{"compound": "monoclinic FeI4Li", "space_group": "P2/m, #10", "system": "ferromagnetic configuration", "method": "optB88-vdW+SOC", "magnetic moment [μ_B/atom]": 0.70}
{"compound": "monoclinic CaO7V2Zn", "space_group": "C2, #5", "method": "HSE06", "mean atomic volume [Å3/atom]": 13.3}